CsGaP (Immm), (100) surface, 3.8 Å film by PBEsol => specific surface energy 0.51 J m⁻²
AlHgCsF6 (P312, no. 149), neutral fluorine-site vacancy, 27-atom supercell by HSE06 => average nearest-neighbor outward relaxation at the defect site 0.412 Å, largest displacement of a host atom 0.995 Å
Al3Ti2 (I4/mmm, no. 139), (100) surface plane, film 5.6 angstroms in thickness by PBEsol => E_vac − EF 3.70 eV
Ga2CuTi6 (P-62m, no. 189), (10-10) surface plane, film 6.3 angstroms in thickness by HSE06 => theoretical bandgap energy 0.00 eV
vacancy-ordered double perovskite rubidium hexachlorostannate, substitutional potassium impurity at the rubidium site, on 1 of 8 sublattice sites by MACE-MPA-0 (machine-learned potential) => substitutional energy 0.15 eV
Sn3InSe4 (P4/mmm, no. 123), (110) surface plane, film 14.8 angstroms in thickness by LDA (remark: doubtful: the k-mesh, or the interpolation on it, may be too coarse) => electronic density of states near the Fermi level (within about 0.2 eV) 0.255 states/eV per atom
ZnIr3 (Imm2, no. 44), (100) surface plane, film 6.8 angstroms in thickness by LDA (remark: doubtful: it includes the strain energy of another functional's geometry) => specific surface energy 3.52 J m⁻²
MnSn2O2Cl2, Te substituting for Cl in a sheet, 1 in 10 by r2SCAN (remark: not the ground state) => valence band maximum below the vacuum level 5.02 eV